Calculated properties

[ωB97M-V/SMD//B3LYP-D4] the aqueous cleavage of the Ge-O bond of Ge(OH)2F-OSiH3 (a cluster model of SiGe's oxide) by HF2⁻, 3 further explicit waters, etchant at 1 mol/L, associative path (remark: this method missed its lab check): Gibbs energy barrier at 25 °C (largest rise from the reactants or any minimum reached first) = 31.0 kJ/mol, log10 of the Eyring rate per bond in s⁻¹ (25 °C, 1 mol/L of etchant) = 7.4
[ωB97M-V/SMD//B3LYP-D4] breaking of the Ge-O bond in a cluster model of GeO2, GeCl2(OH)-OGeH3, on reaction with OH⁻ in the aqueous phase, 3 extra explicit H2O, [etchant] = 1 M, associative pathway (remark: this method missed its lab check): Gibbs energy barrier at 25 °C (largest rise from the reactants or any minimum reached first) = 57.5 kJ/mol, log10 of the Eyring rate per bond in s⁻¹ (25 °C, 1 mol/L of etchant) = 2.7
[PBE0-D3(BJ)/SMD//B3LYP-D4] aqueous cleavage of the Si-O bond of SiF-O at a corner of the cage Si4O6, whose other corners bear H (a cluster model of SiO2) by acid hydrolysis with H3O⁺, etchant conc. 1 M, 3 added explicit waters, 2nd alternate to the lowest path located, associative type (remark: this method missed its lab check; probably too high, as the hydronium must stay beside the bond): Gibbs energy barrier at 25 °C (largest rise from the reactants or any minimum reached first) = 65.4 kJ/mol
[ωB97M-V/SMD//B3LYP-D4] the aqueous cleavage of the In-N bond of In(OH)2(H2O)-NHIn(OH)2(H2O) (a cluster model of InN) by HCl, 3 further explicit waters, etchant at 1 mol/L, its parts already together, a path on which the metal first binds the new group (remark: this method missed its lab check; the metal has fewer neighbors than in many solids, so may react far more easily than its film; the metal may hold too few waters; ωB97M-V's barriers on metals are below measured ones; forms with a further bridge, which can be much lower, were left out): Gibbs energy barrier at 25 °C (largest rise from the reactants or any minimum reached first) = 59.4 kJ/mol, log10 of the Eyring rate per bond in s⁻¹ (25 °C, 1 mol/L of preassociated etchant) = 2.4
[LC-ωPBE-D3(BJ)/SMD//B3LYP-D4] Si-Si bond oxidation by H2O2 in water (silicon cluster model Si(OH)3-SiH3), no further explicit waters, etchant at 1 mol/L, an alternative to the lowest path found, one-step oxidation (remark: this method missed its lab check; a closed shell was kept, though an open one is lower): Gibbs energy barrier at 25 °C (largest rise from the reactants or any minimum reached first) = 186.5 kJ/mol
[r²SCAN-D4/SMD//B3LYP-D4] aqueous-phase oxidation of GaCl2(H2O)-AsH2 (a model cluster for GaAs) with H2O2 at the Ga-As bond, stepwise oxidative pathway, 1 M etchant, 3 added explicit waters (remark: this method missed its lab check; B3LYP-D4 and ωB97M-V disagree, so the saddle may be misplaced; the metal has fewer neighbors than in many solids, so may react far more easily than its film; the metal may hold too few waters; ωB97M-V's barriers on metals are below measured ones): Gibbs energy barrier at 25 °C (largest rise from the reactants or any minimum reached first) = 43.2 kJ/mol, log10 of the Eyring rate per bond in s⁻¹ (25 °C, 1 mol/L of etchant) = 5.2
[ωB97M-V/C-PCM//B3LYP-D4] reaction of HCl with Al(OH)F(H2O)–OAl(OH)2(H2O) (model compound for Al2O3) that cleaves the Al–O linkage in aqueous solution, reactants plus 3 explicit H2O, preformed etchant complex conc. 1 M, incoming group attaches to the metal first (remark: this method missed its lab check; the metal has fewer neighbors than in many solids, so may react far more easily than its film; the metal may hold too few waters; ωB97M-V's barriers on metals are below measured ones; forms with a further bridge, which can be much lower, were left out): Gibbs energy barrier at 25 °C (largest rise from the reactants or any minimum reached first) = 86.1 kJ/mol, log10 of the Eyring rate per bond in s⁻¹ (25 °C, 1 mol/L of preassociated etchant) = -2.3
[ωB97M-V/SMD//B3LYP-D4] aqueous cleavage of the Sn-O bond of Sn(OH)3-OIn(OH)2(H2O) (a cluster model of an oxide of In, Ga, Zn or Sn, such as IGZO or ITO) by F⁻, 3 extra explicit H2O, [etchant] = 1 M, incoming ligand coordinates to the metal first (remark: this method missed its lab check; the metal has fewer neighbors than in many solids, so may react far more easily than its film; the metal may hold too few waters; ωB97M-V's barriers on metals are below measured ones; forms with a further bridge, which can be much lower, were left out): Gibbs energy barrier at 25 °C (largest rise from the reactants or any minimum reached first) = 41.0 kJ/mol, log10 of the Eyring rate per bond in s⁻¹ (25 °C, 1 mol/L of etchant) = 5.6
[ωB97M-V/SMD//B3LYP-D4] the aqueous cleavage of the Sc-O bond of Sc(OH)F(H2O)-OSc(OH)2(H2O) (a cluster model of Sc2O3) by F⁻, 3 further explicit waters, etchant at 1 mol/L, a path on which the metal first binds the new group (remark: this method missed its lab check; the metal has fewer neighbors than in many solids, so may react far more easily than its film; the metal may hold too few waters; ωB97M-V's barriers on metals are below measured ones; forms with a further bridge, which can be much lower, were left out): Gibbs energy barrier at 25 °C (largest rise from the reactants or any minimum reached first) = 52.4 kJ/mol, log10 of the Eyring rate per bond in s⁻¹ (25 °C, 1 mol/L of etchant) = 3.6
[LC-ωPBE-D3(BJ)/SMD//B3LYP-D4] aqueous cleavage of the Ge-S bond of Ge(OH)3-SGeH3 (a cluster model of sulfur-passivated germanium) by water, associative reaction in pure water with 3 more waters included explicitly (remark: this method missed its lab check): Gibbs energy barrier at 25 °C (largest rise from the reactants or any minimum reached first) = 93.7 kJ/mol, log10 of the Eyring rate per bond in s⁻¹ (25 °C, in pure water) = -3.6
[ωB97M-V/C-PCM//B3LYP-D4] Si-Si bond scission by HF2⁻(aq) at the SiH2-SiH2 unit of cyclo-SiH2(SiH2)4 (a molecular model of a-Si), 3 added explicit waters, c(etchant) = 1 mol/L, associative path instead of the lowest path located (remark: this method missed its lab check; rough, as a constrained structure stands in for a saddle): Gibbs energy barrier at 25 °C (largest rise from the reactants or any minimum reached first) = 85.2 kJ/mol
[r²SCAN-D4/SMD//B3LYP-D4] Si(OSiH3)3-NHSiH3 + OH⁻ reaction in water (Si–N cleavage, silicon oxynitride cluster model), 3 extra explicit H2O, [etchant] = 1 M, associative pathway (remark: this method missed its lab check; ωB97M-V's Si-N barriers are far below those from measured etch rates): Gibbs energy barrier at 25 °C (largest rise from the reactants or any minimum reached first) = 38.0 kJ/mol, log10 of the Eyring rate per bond in s⁻¹ (25 °C, 1 mol/L of etchant) = 6.1
[LC-ωPBE-D3(BJ)/SMD//B3LYP-D4] the aqueous cleavage of the Si-O bond of Si(OSiH3)F2-OSiH3 (a cluster model of SiO2) by HF, no further explicit waters, etchant at 1 mol/L, associative path (remark: this method missed its lab check): Gibbs energy barrier at 25 °C (largest rise from the reactants or any minimum reached first) = 109.6 kJ/mol, log10 of the Eyring rate per bond in s⁻¹ (25 °C, 1 mol/L of etchant) = -6.4
[ωB97M-V/C-PCM//B3LYP-D4] the aqueous cleavage of the Si-O bond of Si(OH)2-O in the ring Si(OH)2O(Si(OH)2O) (a cluster model of strained SiO2) by HF with H3O⁺, 3 further explicit waters, etchant at 1 mol/L, its parts already together, associative path (remark: this method missed its lab check): Gibbs energy barrier at 25 °C (largest rise from the reactants or any minimum reached first) = 31.1 kJ/mol, log10 of the Eyring rate per bond in s⁻¹ (25 °C, 1 mol/L of preassociated etchant) = 7.3
[LC-ωPBE-D3(BJ)/SMD//B3LYP-D4] the aqueous cleavage of the Si-N bond of Si(NHSiH3)2(OH)-NHSiH3 (a cluster model of silicon nitride) by OH⁻, 3 further explicit waters, etchant at 1 mol/L, associative path (remark: this method missed its lab check; ωB97M-V's Si-N barriers are far below those from measured etch rates): Gibbs energy barrier at 25 °C (largest rise from the reactants or any minimum reached first) = 64.0 kJ/mol, log10 of the Eyring rate per bond in s⁻¹ (25 °C, 1 mol/L of etchant) = 1.6
[r²SCAN-D4/SMD//B3LYP-D4] aqueous-phase attack of the H2PO4⁻ ion that cleaves the Si–N bond of Si(OH)3-N(SiH3)2 (a cluster representing silicon nitride), 3 added explicit waters, c(etchant) = 1 mol/L, associative path instead of the lowest path located (remark: this method missed its lab check; ωB97M-V's Si-N barriers are far below those from measured etch rates): Gibbs energy barrier at 25 °C (largest rise from the reactants or any minimum reached first) = 62.1 kJ/mol